Calculated properties

Task: estimate the r²SCAN+rVV10 result for an orthorhombic YScO3(001)/hexagonal Co(10-11) stack, which rearranged (remark: this method missed its lab check).
Answer: out-of-plane electronic dielectric constant of the film 4.44

Task: estimate the r²SCAN+rVV10 result for a SiO2(100) [I-42d]/tetragonal TiAl(101) stack (remark: this method missed its lab check).
Answer: out-of-plane electronic dielectric constant of the film 2.19

Q: What does r²SCAN+rVV10 give for an orthorhombic ZrO2(210)/cubic Al(111) stack (remark: this method missed its lab check)?
A: The out-of-plane electronic dielectric constant of the film is 5.00.

Q: What does r²SCAN+rVV10 give for an orthorhombic Si2CN4(100)/cubic FeCo(110) stack (remark: this method missed its lab check)?
A: The out-of-plane electronic dielectric constant of the film is 2.88.

Task: estimate the r²SCAN+rVV10 result for R-3m YOF(01-12) on Im-3m W(111) (remark: this method missed its lab check).
Answer: out-of-plane electronic dielectric constant of the film 3.31

Task: estimate the r²SCAN+rVV10 result for a trigonal GeO2(10-10)/cubic Al(111) stack (remark: this method missed its lab check).
Answer: out-of-plane electronic dielectric constant of the film 2.99

Q: What does r²SCAN+rVV10 give for a tetragonal Zr3GeO8(001)/cubic TaC(100) stack (remark: this method missed its lab check)?
A: The out-of-plane electronic dielectric constant of the film is 4.55.

Q: What does r²SCAN+rVV10 give for a tetragonal Zr3GeO8(001)/cubic Nb(100) stack (remark: this method missed its lab check)?
A: The out-of-plane electronic dielectric constant of the film is 4.56.

Q: What does r²SCAN+rVV10 give for a cubic La2Zr2O7(110)/cubic Pt(110) stack (remark: this method missed its lab check)?
A: The out-of-plane electronic dielectric constant of the film is 4.48.

Q: What does r²SCAN+rVV10 give for an orthorhombic YF3(010)/cubic RuAl(100) stack (remark: this method missed its lab check)?
A: The out-of-plane electronic dielectric constant of the film is 2.59.

Task: estimate the r²SCAN+rVV10 result for a cubic ZrO2(111) (distorted by relaxation)/graphene stack (remark: this method missed its lab check).
Answer: out-of-plane electronic dielectric constant of the film 5.18

Task: estimate the r²SCAN+rVV10 result for a hexagonal Si3N4(0001)/cubic NiSi2(111) stack (remark: this method missed its lab check).
Answer: out-of-plane electronic dielectric constant of the film 4.10

Q: What does r²SCAN+rVV10 give for R-3m YOF(0001) on monolayer GaSe (remark: this method missed its lab check)?
A: The out-of-plane electronic dielectric constant of the film is 3.11.

Q: What does r²SCAN+rVV10 give for a cubic ZrO2(111)/ML ZrS2 stack (remark: this method missed its lab check)?
A: The out-of-plane electronic dielectric constant of the film is 5.34.

Q: What does r²SCAN+rVV10 give for a hexagonal Si3N4(10-10)/cubic Al(110) stack, which rearranged (remark: this method missed its lab check)?
A: The out-of-plane electronic dielectric constant of the film is 4.01.

Q: What does r²SCAN+rVV10 give for a tetragonal LaOF(001)/cubic Pd(100) stack (remark: this method missed its lab check)?
A: The out-of-plane electronic dielectric constant of the film is 3.15.

Task: estimate the r²SCAN+rVV10 result for Fd-3m C(100) on P-6m2 WC(10-10) (remark: this method missed its lab check).
Answer: out-of-plane electronic dielectric constant of the film 5.80

Task: estimate the r²SCAN+rVV10 result for a tetragonal MgF2(110)/cubic TaN(100) stack (remark: this method missed its lab check).
Answer: out-of-plane electronic dielectric constant of the film 1.96

Q: What does r²SCAN+rVV10 give for a cubic BaF2(111)/cubic Ni(111) stack (remark: this method missed its lab check)?
A: The out-of-plane electronic dielectric constant of the film is 2.30.

Q: What does r²SCAN+rVV10 give for a tetragonal LaOBr(001)/cubic NiAl(110) stack (remark: this method missed its lab check)?
A: The out-of-plane electronic dielectric constant of the film is 4.27.

Q: What does r²SCAN+rVV10 give for an orthorhombic YScO3(001)/orthorhombic SrRuO3(100) stack (remark: this method missed its lab check)?
A: The out-of-plane electronic dielectric constant of the film is 4.44.

Q: What does r²SCAN+rVV10 give for a rhombohedral AlF3(10-14)/cubic Al(110) stack (remark: this method missed its lab check)?
A: The out-of-plane electronic dielectric constant of the film is 1.99.

Task: estimate the r²SCAN+rVV10 result for a cubic ZrO2(110) (distorted by relaxation)/hexagonal Ti(0001) stack (remark: this method missed its lab check).
Answer: out-of-plane electronic dielectric constant of the film 5.02

Q: What does r²SCAN+rVV10 give for a SiO2(001) [P4_12_12]/W(100) [Im-3m] stack (remark: this method missed its lab check)?
A: The out-of-plane electronic dielectric constant of the film is 2.25.

Task: estimate the r²SCAN+rVV10 result for a hexagonal BN(0001)/cubic TiC(100) stack (remark: this method missed its lab check).
Answer: out-of-plane electronic dielectric constant of the film 2.72

Task: estimate the r²SCAN+rVV10 result for a cubic BaZrO3(100)/cubic NbN(100) stack (remark: this method missed its lab check).
Answer: out-of-plane electronic dielectric constant of the film 4.52

Task: estimate the r²SCAN+rVV10 result for Fm-3m MgO(100) on P-6m2 WC(10-10) (remark: this method missed its lab check).
Answer: out-of-plane electronic dielectric constant of the film 3.02

Q: What does r²SCAN+rVV10 give for Pnma SrHfO3(010) on Pnma SrRuO3(010) (remark: this method missed its lab check)?
A: The out-of-plane electronic dielectric constant of the film is 4.09.

Task: estimate the r²SCAN+rVV10 result for a tetragonal ZrO2(001)/orthorhombic NiSi(001) stack (remark: this method missed its lab check).
Answer: out-of-plane electronic dielectric constant of the film 4.71

Task: estimate the r²SCAN+rVV10 result for a tetragonal ZrSiO4(110)/tetragonal RuO2(100) stack (remark: this method missed its lab check).
Answer: out-of-plane electronic dielectric constant of the film 3.83

Task: estimate the r²SCAN+rVV10 result for Aea2 Si2CN4(100) on Fm-3m Rh(111) (remark: this method missed its lab check).
Answer: out-of-plane electronic dielectric constant of the film 2.89

Q: What does r²SCAN+rVV10 give for a rhombohedral Al2O3(0001)/hexagonal Ru(0001) stack (remark: this method missed its lab check)?
A: The out-of-plane electronic dielectric constant of the film is 3.09.